[r2SCAN+rVV10] TlSnNb2S4 in P-3m1: atomic volume = 21.5 A^3/atom
[r2SCAN meta-GGA] YCoGa in Pnma: atomic volume = 18.2 A^3/atom
[r2SCAN meta-GGA] Chevrel-phase MgMo3Se4 in P-1: atomic volume = 20.9 A^3/atom
[HSE06 hybrid DFT] trigonal Ag2InAlO4 in P-3m1: atomic volume = 12.9 A^3/atom